DFT results

- Nb3SeCl7 (P3m1): r2SCAN+rVV10 bulk layer spacing d 6.24 Å, closest interlayer contact distance 3.42 Å
- HfBi (Pmmn): r2SCAN+rVV10 bulk layer spacing d 7.86 Å, closest interlayer contact distance 4.08 Å
- CrVSe4 (P2/m): r2SCAN+rVV10 bulk layer spacing d 6.34 Å, closest interlayer contact distance 3.78 Å
- InV(BF4)F2 (P1): r2SCAN+U+rVV10 bulk layer spacing d 5.93 Å, closest interlayer contact distance 3.22 Å
- YCl3 (C2/m): r2SCAN+rVV10 bulk layer spacing d 5.91 Å, closest interlayer contact distance 3.69 Å
- NbS3 (P21/m): r2SCAN+rVV10 bulk layer spacing d 9.01 Å, closest interlayer contact distance 3.30 Å
- Tm(NO3)3 (P2_1/c): r2SCAN+rVV10 bulk layer spacing d 10.81 Å, closest interlayer contact distance 2.87 Å
- CeFeCl6 (C2/m): r2SCAN+U+rVV10 bulk layer spacing d 5.48 Å, closest interlayer contact distance 3.65 Å
- Ge2O3(SO4) (Pmn2_1): r2SCAN+rVV10 bulk layer spacing d 5.63 Å, closest interlayer contact distance 2.91 Å
- GaPSe4 (P2_1/c): r2SCAN+rVV10 bulk layer spacing d 6.23 Å, closest interlayer contact distance 3.53 Å
- SnBiAs (C2/m): r2SCAN+rVV10 bulk layer spacing d 12.18 Å, closest interlayer contact distance 3.33 Å
- BaP15 (P-1): r2SCAN+rVV10 bulk layer spacing d 11.38 Å, closest interlayer contact distance 3.12 Å
- C9H6CoN8O2 (C2): r2SCAN+rVV10 bulk layer spacing d 7.67 Å, closest interlayer contact distance 2.02 Å
- AuAsTe (P-1): r2SCAN+rVV10 bulk layer spacing d 5.82 Å, closest interlayer contact distance 3.38 Å
- Ni(C2H8N2)(C2O4) (C2/m): r2SCAN+rVV10 bulk layer spacing d 4.12 Å, closest interlayer contact distance 2.27 Å
- TiTeS (R-3m): r2SCAN+rVV10 bulk layer spacing d 6.39 Å, closest interlayer contact distance 3.64 Å